Simulation summary

Compound  System  Method  Remark  Result
amorphous Al₂O₃ surface with an OH density of 7.2 nm⁻²  reaction Mo(CO)6 → Mo(CO)5* + CO at a full inhibitor layer of methanesulfonic acid (bound by MeSO3H + OH* → CH3SO3* + H2O; 3.6 per nm²), 1.11 nm² supercell  r2SCAN+rVV10  an unconfirmed saddle; one patch of a glass that a learned potential made; the slab has a lower form  interatomic distance between the reacting molybdenum and oxygen atoms at the transition state 3.06 Å; interatomic distance between the reacting molybdenum and carbon atoms at the transition state 2.95 Å
amorphous Si₃N₄ with 4.3 NH₂ and 4.3 NH per 100 Å² of surface  reaction [C5HF6O2]* + MoCl5 → Cl* + [C5HF6O2]MoCl4 at a full inhibitor layer of hexafluoroacetylacetone (enol) (bound by Hhfac + NH2* → C5HO2F6* + NH3; 1.7 per nm²), less one molecule per cell,, 1.16 nm² supercell  r2SCAN+rVV10  one patch of a glass that a learned potential made; other bonds change too; the slab has a lower form  interatomic distance between the reacting molybdenum and oxygen atoms at the transition state 4.62 Å; interatomic distance between the reacting chlorine and silicon atoms at the transition state 2.19 Å; interatomic distance between the reacting molybdenum and chlorine atoms at the transition state 2.70 Å; interatomic distance between the reacting oxygen and silicon atoms at the transition state 2.37 Å
amorphous SiO₂ surface with an OH density of 4.1 nm⁻²  reaction [C2H5O]* + MoF6 → F* + [C2H5O]MoF5 at a full inhibitor layer of ethanol (bound by EtOH + OH* → C2H5O* + H2O; 3.4 per nm²), 1.45 nm² supercell  r2SCAN+rVV10  one patch of a glass that a learned potential made; the slab has a lower form  interatomic distance between the reacting molybdenum and oxygen atoms at the transition state 1.95 Å; interatomic distance between the reacting fluorine and silicon atoms at the transition state 1.70 Å; interatomic distance between the reacting molybdenum and fluorine atoms at the transition state 2.22 Å; interatomic distance between the reacting oxygen and silicon atoms at the transition state 2.25 Å